1. (0001)-oriented β-Si3N4 with surface concentrations of 6.0 × 10¹⁴ NH2/cm² and 6.0 × 10¹⁴ NH/cm², C atom (in C4H12N2Si; bonded to 3 H and N; one of 3 alike) of the adsorbed product of the step N-SiH(NMe2)2* + H → N-SiH(NMe2)(NMeCH2)* + H2 (earlier: SiH(NMe2)3 binds at N-H and loses NMe2 as HNMe2), coverage = 0.67/nm2: r2SCAN+rVV10 (remark: the product may have lower forms) shortest bond length C-H 1.09 Å, longest bond length C-H 1.10 Å, bond length C-N 1.45 Å, height above the adsorbate-free surface's top heavy atom 4.0 Å
2. hydroxylated (001) face of monoclinic-phase HfO2 bearing 7.6 bridging OH groups per square nanometer, C atom (in C11H24HfN3; bonded to 3 H and N; C-N 1.46 Å; one of 4 alike) of reacted HfCp(NMe2)3 (turned into C11H24HfN3 (with H from the slab, on Hf and O)), coverage = 0.95/nm2: r2SCAN+rVV10 (remark: other products may be lower) shortest bond length C-H 1.09 Å, longest bond length C-H 1.10 Å, height above the adsorbate-free surface's top heavy atom 2.2 Å
3. diamond(111), with one H on each top C atom, C atom (in C2H5Zn; bonded to 2 H, C and Zn) of the adsorbed product of the step C-H* + ZnEt2 → C-ZnEt* + C2H6, coverage 1.14 per nm²: r2SCAN+rVV10 (remark: the product may have lower forms) shortest bond length C-H 1.09 Å, longest bond length C-H 1.10 Å, bond length C-C 1.53 Å, bond length C-Zn 1.94 Å, height above the adsorbate-free surface's top heavy atom 3.9 Å